Simulation summary

## orthorhombic ordered In0.6Al0.4As [#44]
PET-MAD-S 1.6+D3(BJ) (machine-learned potential) results
formation energy: -0.45 eV/atom

## IrOCl [P3m1]
r2SCAN+D3(BJ) results
highest zone-centre vibration of the computed cell: 481.6 cm⁻¹

## tetragonal Al2BInN4 [#111], +3% biaxial strain in the (001) plane, other dimensions held
MS2 results
calculated band gap: 1.79 eV

## monoclinic CdISb [#11]
DFT-LDA results
volume: 35.8 Å³/atom

## tetragonal Al2SnTe [#122]
r2SCAN meta-GGA results
remark: doubtful
mean electron effective mass: 0.33 m_e

## trigonal C5Si2Ta2V [#156]
PET-MAD-S 1.6 (machine-learned potential) results
lowest optical phonon at the zone centre (negative if imaginary): 70.60 cm⁻¹

## InAl3Sb2As2 [Cm]
MACE-MPA-0 (machine-learned potential) results
shear modulus (Hill average): 23.48 GPa
Young's modulus (Hill average): 61.32 GPa
Poisson's ratio (Hill average): 0.306
Vickers hardness (empirical estimate): 3.546 GPa
longitudinal speed of sound in a polycrystal: 4.367 km/s
transverse speed of sound in a polycrystal: 2.310 km/s

## tetragonal Br2Cl4HfNa2 [#87]
optB88-vdW results
calculated smallest direct gap: 3.568 eV